First-principles data

| Compound | Symmetry | Case | Method | Remark | Result |
|---|---|---|---|---|---|
| Ni3Sb | Pm-3m | (111) surface, 4.2 Å film | TM | doubtful: the average over energy may be far from the value at the Fermi level itself, and can even change the other way | density of states within about 0.2 eV of the Fermi level 1.228 states/eV per atom |
| Nb5Te4 | I4/m, no. 87 | Al-on-Nb substitution (AlNb) (7-fold site), 6.67% Al | optB88-vdW | doubtful: the cells may differ in a second way, such as a distortion that only some of them made, so their differences needn't come from the stated change | density of states within about 0.4 eV of the Fermi level 0.554 states/eV per atom |
| Rb2Cu2Mn2TeS3 | C2, no. 5 | - | PET-OMat-S (machine-learned potential) | not the ground state | volume 24 Å³ per atom |
| Sr3Co2O4Cl2 | I4/mmm | - | MACE-MPA-0 (machine-learned potential) | - | elastic constant C44 25.88 GPa; Poisson's ratio (Hill average) 0.253; longitudinal speed of sound in a polycrystal 4.594 km/s; transverse speed of sound in a polycrystal 2.642 km/s; elastic Debye temperature 341.0 K |
| (100) BaPt2Zn2 surface | I4/mmm, no. 139 | 6.5 Å film | hybrid DFT (HSE06) | doubtful | density of states within about 0.2 eV of the Fermi level 0.241 states/eV per atom |
| Sc4Ru2GaSn | R-3m | neutral Sc-on-Ga antisite, 32-atom cell | hybrid DFT (HSE06) | - | density of states within about 0.4 eV of the Fermi level 0.420 states/eV per atom |
| RbTl3Ta2S2Br10 | Pmm2 | - | PET-MAD-S 1.6 (machine-learned potential) | doubtful: the cell and its end members may not have kept one structure | energy of mixing from Tl2TaSBr5 and Rb2TaSBr5 in the I4mm structure -1.643 meV/atom |
| CeOsSi3 | I4mm, no. 107 | neutral missing Si atom (VSi) (5-fold site), 25-atom cell, from the pure elements | DFT (PBEsol) | - | formation energy 2.7 eV |
| Cr3Ir | Pm-3n | - | hybrid DFT (HSE06) | - | density of states within about 0.4 eV of the Fermi level 0.868 states/eV per atom |
| Pt2NiCuAl6 | P3m1, no. 156 | - | HISS | - | density of states within about 0.2 eV of the Fermi level 0.158 states/eV per atom |
| (10-10) Ni2Zn2Ge surface | P-3m1, no. 164 | 6.8 Å film | DFT (r2SCAN) | - | mean distance to the nearest neighbour 2.351 Å; distance between the film's outermost nuclei 5.473 Å; shortest distance between two atoms 2.241 Å |
| Al8PAs5Sb2 | Cm, no. 8 | neutral missing Al atom (VAl) (site 3 of 8), 32-atom cell | AM05 | - | largest spin moment on one atom 0.155 μB |
| Ta2WMoSe8 | P1, no. 1 | neutral antisite W on the Se sublattice (WSe) (site 5 of 8), 24-atom cell, from the pure elements | r2SCAN+rVV10 | - | formation energy 4.7 eV |
| CdHg3Zn3Te7 | R3m | neutral Te vacancy (site 2 of 7), 42-atom cell, from the pure elements | DFT (LDA) | doubtful: it includes the strain energy of another functional's geometry | formation energy 2.3 eV |
| SrNi4O8 | R-3m | Be substituting for Ni (site 1 of 2), 1 in 8 | DFT (PBEsol) | - | density of states within about 0.4 eV of the Fermi level 0.522 states/eV per atom; spin polarisation near the Fermi level 28.34 %; net spin moment of the cell 1.711 μB; largest spin moment on one atom 0.763 μB |
| Ag3ZnAl6 | P-3m1, no. 164 | - | hybrid DFT (HSE06) | doubtful: it includes the strain energy of another functional's geometry | formation energy 0.0 eV per atom |
| Co6Ga2Al4ZnIn | C2/m, no. 12 | - | vdW-DF2 | - | net magnetic moment 0.1 μB per atom |
| (11-20) FeCoNi2 surface | P-3m1, no. 164 | 3.7 Å film | EV93 | - | net magnetic moment 1.6 μB per atom |
| CdZn7S8 | Pm, no. 6 | Hg-on-Zn substitution (HgZn) (site 4 of 7), 1 in 14 | SevenNet-0 (machine-learned potential) | - | substitution energy 1.5 eV |
| SrPt2GaAl | I-4m2, no. 119 | - | DFT (LDA) | - | density of states within about 0.4 eV of the Fermi level 0.460 states/eV per atom |
| (10-10) CoPtCu4 surface | P-3m1, no. 164 | 4.5 Å film | DFT (PBEsol) | - | net magnetic moment 0.3 μB per atom |
| (100) La2TaN3O surface | Immm, no. 71 | 5.9 Å film | DFT (PBEsol) | - | electron affinity 2.3 eV |
| Zr4TiO5 | C2/m, no. 12 | - | MACE-MPA-0 (machine-learned potential) | - | volume 13 Å³ per atom |
| Ga4N2AsSb | P-4m2 | - | mBEEF | doubtful | density of states within about 0.4 eV of the Fermi level 0.178 states/eV per atom |